When cubic IrPb2 intermetallic (Fm-3m, No. 225) is calculated with PET-OMAD-S (machine-learned potential), the K0 is 94 GPa.
When tetragonal PtMn2Ni2 intermetallic (P4/n, No. 85) (superlattice with 2/2 periodicity) is calculated with PET-OMat-S (machine-learned potential), the K0 is 249 GPa.
We ran MACE-MPA-0 (machine-learned potential) on orthorhombic LaGaTe2 (lanthanum gallium telluride) (Pmn21, No. 31) and found that its K0 is 43 GPa.
When Sc3AsS2 (Immm) is calculated with PET-OMat-S (machine-learned potential), the K0 is 93 GPa.
We ran PET-MAD-S 1.6+D3(BJ) (machine-learned potential) on orthorhombic Ca2CdZnS4 (calcium cadmium zinc sulfide) (Pmm2, No. 25) and found that its K0 is 54 GPa.
We ran PBEsol on tetragonal Sc2Ag2Cu2InGa (P-4m2, No. 115) (superlattice with 1/1 periodicity) and found that its K0 is 108 GPa.
We ran MACE-MPA-0 (machine-learned potential) on tetragonal ReMoB2 (rhenium molybdenum boride) (I-4m2, No. 119) (superlattice with 1/1 periodicity) and found that its K0 is 407 GPa.
We ran PET-MAD-S 1.6 (machine-learned potential) on Ta2Ti2WRu3 (P4mm) (2 + 2 superlattice) and found that its K0 is 174 GPa.